{"compound": "InAcI", "space_group": "R-3m", "method": "r²SCAN+rVV10", "net magnetic moment μ [Bohr magnetons per atom]": 0.00}
{"compound": "BaCuScTe3", "space_group": "Cmcm", "method": "r²SCAN+rVV10", "net magnetic moment μ [Bohr magnetons per atom]": 0.00}
{"compound": "RaSrO2", "space_group": "R-3m", "method": "r²SCAN", "net magnetic moment μ [Bohr magnetons per atom]": 0.00}
{"compound": "Zr2Ir3Ga", "space_group": "P63/mmc", "method": "r²SCAN", "net magnetic moment μ [Bohr magnetons per atom]": 0.00}